Simulation summary

Q: What does r2SCAN+rVV10 give for the etch step (*As)2(*AsCl)InCl → the surface without it + InCl(g) (InCl leaving; once the site has reacted with 1 Cl2) on bare InAs(110) (1.57 nm² cell) (remark: it's only for a move to another site; other bonds change too; the saddle covers only part of the step; the saddle may be that of another motion)?
A: The zero-point correction to the activation barrier is -0.04 eV.

Task: estimate the r2SCAN+rVV10 result for the reaction O-H* + SiH3(NiPr2) → O-SiH3* + HNiPr2 (first ligand exchange) on monoclinic HfO$_{2}$($\bar{1}$11) surface, hydroxylated to 2.3 terminal OH nm⁻² and 2.3 bridging OH nm⁻², with 2.3 H$_{2}$O nm⁻² (surface supercell of 1.31 nm²).
Answer: zero-point correction to the activation barrier (from the adsorbed state) -0.06 eV, zero-point correction to the transition-state energy (relative to the separated reactants) -0.04 eV, zero-point correction to the adsorption energy before reaction 0.02 eV and zero-point correction to the reaction energy (from the separated reactants to the separated products) 0.06 eV

Q: What does r2SCAN+rVV10 give for the etch step (*O)SiF3 + HCl(g) + NH3(g) → *OH + NH3(g) + SiClF3(g) (HCl breaking the last Si-O back bond, with NH3 as the proton's relay; once the site has reacted with 2 HF) on α-cristobalite SiO$_{2}$ cut along the (101) plane and hydroxylated to 4.9 Q³ Si–OH groups per nm² (in-plane cell area of 1.63 nm²) (remark: a proton is already shared or passed in the adsorbed state; the saddle covers only a later part of the step)?
A: The zero-point correction to the activation barrier (from the adsorbed state) is -0.10 eV.

Q: What does r2SCAN+rVV10 give for the reaction SiH2(NEt2)2 → SiH2(NEt2)* + NEt2* (dissociative adsorption) on uncovered Ge(100)-p(2×2) with buckled surface dimers (surface supercell of 1.28 nm²) (remark: crowded by its periodic images)?
A: The zero-point correction to the activation barrier (from the adsorbed state) is -0.01 eV and the zero-point correction to the transition-state energy (relative to the separated reactants) is 0.01 eV.

Q: What does r2SCAN+rVV10 give for the etch step (*Si)GeCl3 + Cl(g) → *Si• + GeCl4(g) (Cl• breaking the last Ge-Si back bond, from the Ge side) on Si(111) whose top-layer Si atoms each carry one H (cell area 1.15 nm²)?
A: The zero-point correction to the activation barrier (from the adsorbed state) is -0.01 eV.

Q: What does r2SCAN+rVV10 give for the ligand transfer F* + Zn(CH3)2 → CH3* + ZnF(CH3), which hands CH3 to a top Zn atom (originally bonded to 5 F) on ZnF$_{2}$(110) surface (cell area 1.65 nm²)?
A: The zero-point correction to the activation barrier (from the adsorbed state) is 0.00 eV, the zero-point correction to the transition-state energy (relative to the separated reactants) is 0.03 eV, the zero-point correction to the adsorption energy before reaction is 0.04 eV and the zero-point correction to the reaction energy (from the separated reactants to the separated products) is 0.00 eV.

Q: What does r2SCAN+rVV10 give for the reaction CH3* → CH2* + H* (decomposition of an adsorbed fragment; the group's H moves to a surface Ga atom that is two bonds from its site, and its C atom bonds to a surface Sb atom that is bonded to its site) at two bonded surface atoms (Ga-CH3 and Sb-H) on otherwise clean GaSb(110) (1.58 nm² cell) (remark: a structure isn't fully relaxed)?
A: The zero-point correction to the activation barrier is -0.20 eV.

Task: estimate the r2SCAN+rVV10 result for the reaction N-SiH2(NEt2)* + NH2 → N-SiH(NH2)(NEt2)* + H (ligand's substitution by a radical; following N-H* + SiH2(NEt2)2 → N-SiH2(NEt2)* + HNEt2; the grafted Si is bonded to one NH of the surface) on β-Si$_{3}$N$_{4}$(0001) bearing 6.0 NH$_{2}$ groups and 6.0 NH groups per nm² (surface supercell of 1.50 nm²) (remark: an electron probably moves on adsorption; the surface has already gained unpaired spins).
Answer: zero-point correction to the activation barrier (from the adsorbed state) -0.07 eV and zero-point correction to the adsorption energy before reaction 0.17 eV